In the lab, NaI (Fm-3m) shows an electron affinity of 1.5 eV. When the (110) surface of NaI (Fm-3m) (11.3 Å film) is calculated with HSEsol, the EA is 2.1 eV.
When HgSe (F-43m) is measured, the band gap is 0.0 eV (zero-gap material). When wurtzite HgSe is calculated with SCAN, the computed band gap is 0.0 eV.